DFT results

Formula; Case; Theory; Remark; Isotropic ¹³C hyperfine coupling constant [MHz]; ¹³C anisotropic hyperfine parameter b (A∥ = a + 2b) [MHz]; Atomic spin population (Voronoi partitioning) [electrons]
diamond (carbon); Ge_C–V_C center, charge +1, spin 1/2, about C2h symmetry, nucleus: C with 3 C at 1.51 to 1.52 Å and 1 Ge at 2.04 Å, 2.76 Å from the atom with the most spin, mean of 4 alike; DD-PBE0 on HSE06 geometries; -; 23.2; 8.47; 0.070
4H-silicon carbide; Pd_Si center, 4H polytype, charge 0, spin 1, on the hexagonal site of Si, about Cs symmetry, nucleus: C with 3 Si at 1.84 to 1.85 Å and 1 Pd at 2.10 Å, 2.1 Å from the atom with the most spin; PBEsol on HSE06 geometries; the ground state is unsure; 21.2; 11.7; 0.283